Calculated properties

Calculations on the (001) surface of NbS (space group P4/nmm) with r²SCAN+rVV10 yield a surface energy γ of 0.5 J m⁻². Calculations on a B2AsP(211) slab (space group I-42d) with r2SCAN meta-GGA (remark: may be polar) yield a surface energy γ of 1.9 J m⁻². Calculations on a CuAl(100) slab (space group Pnma) with r2SCAN meta-GGA yield a surface energy γ of 1.3 J m⁻². Calculations on a rhombohedral V2O3(0001) slab with r2SCAN meta-GGA yield a surface energy γ of 1.6 J m⁻². Calculations on a Li7Zn4InSi4S16(011) slab (space group P2) with r2SCAN meta-GGA yield a surface energy γ of 0.4 J m⁻². With r2SCAN meta-GGA, we obtain for a Ca4SiTe2(101) slab (space group Pnma) a surface energy γ of 0.4 J m⁻². With r2SCAN meta-GGA, we obtain for the (112) surface of Sc8V7O28(NO4) (space group I-42m) a surface energy γ of 0.8 J m⁻². Calculations on the (113) surface of Ta2Co2AlGe (space group P-4m2) with r2SCAN meta-GGA yield a surface energy γ of 2.4 J m⁻². With r2SCAN meta-GGA, we obtain for a ZnBeSe2(102) slab (space group I-42d) a surface energy γ of 0.5 J m⁻². Calculations on a ScNb2C3(01-12) slab (space group P-3m1) with r2SCAN meta-GGA yield a surface energy γ of 1.5 J m⁻². Calculations on a Cd4(BH4)I7(10-11) slab (space group P3m1) with r²SCAN+rVV10 yield a surface energy γ of 0.2 J m⁻². With r2SCAN meta-GGA, we obtain for the (103) surface of LiSi2BO6 (space group I-42d) (remark: may be polar) a surface energy γ of 1.4 J m⁻². Calculations on a Li8Sn11RuBr32(100) slab (space group P1) with r2SCAN meta-GGA yield a surface energy γ of 0.0 J m⁻². With r²SCAN+rVV10, we obtain for the (111) surface of SnTe3 (space group P4/mmm) a surface energy γ of 0.3 J m⁻². With r2SCAN meta-GGA, we obtain for the (310) surface of NaFe4Pt2 (space group P42/mnm) a surface energy γ of 1.4 J m⁻². Calculations on the (0001) surface of TiNi3Cu (space group P-3m1) (no spin) with r2SCAN meta-GGA yield a surface energy γ of 1.6 J m⁻². With r2SCAN meta-GGA, we obtain for a MgZnGaSbN4(010) slab (space group Pc) a surface energy γ of 1.2 J m⁻². With r²SCAN+rVV10, we obtain for a Zr2Se(110) slab (space group Pnnm) a surface energy γ of 1.6 J m⁻². With r2SCAN meta-GGA, we obtain for a MoZn4In7Sn4P15Cl(100) slab (space group P1) a surface energy γ of 0.7 J m⁻². Calculations on a Li4RhH5(310) slab (space group I4/m) with r2SCAN meta-GGA yield a surface energy γ of 0.5 J m⁻². With r2SCAN meta-GGA, we obtain for a HgZn4S5(312) slab (space group I-4) a surface energy γ of 0.5 J m⁻². With r2SCAN meta-GGA, we obtain for a LaInPb5(112) slab (space group Cm) a surface energy γ of 0.5 J m⁻². With r²SCAN+U, we obtain for a Ba3Fe2Ta6O21(10-1) slab (space group C2/c) a surface energy γ of 1.0 J m⁻². With r²SCAN+rVV10, we obtain for a SiAs2Se4(111) slab (space group P4_2/m) a surface energy γ of 0.4 J m⁻². With r2SCAN meta-GGA, we obtain for a BaSi(010) slab (space group Cmcm) a surface energy γ of 0.3 J m⁻². With r2SCAN meta-GGA, we obtain for a La2CoScO6(010) slab (space group P2_1/c) (nonmagnetic calculation) a surface energy γ of 1.5 J m⁻². Calculations on a HgZn3Te4(001) slab (space group I-42m) with r²SCAN+rVV10 yield a surface energy γ of 0.5 J m⁻². Calculations on a Li2Mg2Nb5Ir5Zn4Ga2(101) slab (space group Imm2) with r2SCAN meta-GGA (remark: may be polar) yield a surface energy γ of 2.0 J m⁻². Calculations on a Pb15RhS32(001) slab (space group I4) with r2SCAN meta-GGA yield a surface energy γ of 0.3 J m⁻². Calculations on the (1-11) surface of Be8(SeO5)(SeO4)7 (space group P1) with r2SCAN meta-GGA (remark: may be polar) yield a surface energy γ of 0.6 J m⁻². Calculations on an In2SeS(10-13) slab (space group P3m1) with r²SCAN+rVV10 (remark: perhaps lowered by a distortion) yield a surface energy γ of 0.3 J m⁻². Calculations on a Mg3Cu2(221) slab (space group P4_132) with r2SCAN meta-GGA yield a surface energy γ of 1.0 J m⁻².